| crystal | symmetry | case | theory | cell volume per atom [A^3/atom] |
|---|---|---|---|---|
| La1 Ni1 | Cmcm | -2% biaxial strain in the (001) plane | PBEsol | 21.4 |
| RePd12 | Im-3 | - | PBEsol | 15.1 |